the strontium hafnium titanium oxide Sr3HfTi2O9 in P4/mmm (at 16 GPa) was studied in r2SCAN (remark: doubtful), where its reciprocal of the direction-averaged inverse hole effective mass equals 1.185 m_e.
Within PBEsol, the zinc indium gallium oxide Zn3InGaO6 in R3m (remark: doubtful: the differences between the cells may be largely numerical noise or rounding) is found to have a reciprocal of the direction-averaged inverse hole effective mass of 0.911 m_e.
Within PBEsol, GaCu2BTe4 in I-4 is found to have a reciprocal of the direction-averaged inverse hole effective mass of 0.174 m_e.
Within PBE, the yttrium niobium oxide Y3NbO7 in Cmmm is found to have a reciprocal of the direction-averaged inverse hole effective mass of 1.545 m_e.